DFT results

With DFT (r2SCAN), we obtain for Au4ZnAl2 (Pbam) a DOS(EF) of 0.24 per eV per atom.
With DFT (r2SCAN), we obtain for SrPdSi2 (Cmcm) a DOS(EF) of 0.41 per eV per atom.